Computed values

An O atom (bonded to 1 In, 1 Ga and 1 Zn at 1.88 to 2.22 Å) in low-density non-crystalline InGaZnO4 (mass density 5.24 g/cm³) (defect-free, melt-quenched sample 1) was studied in LAK on r2SCAN geometries (remark: such values missed their lab check; a learned potential made the glass; the sign means little, as η is near 1), where its ¹⁷O quadrupole coupling constant (C_Q) equals -5.01 MHz.